Calculations on Mo1 Pt2 Se5 Te1 [Cm, no. 8] (uniaxial strain ∥ [010]: -0.75%) with PBE0 (remark: doubtful) yield a computed bandgap of 1.0 eV.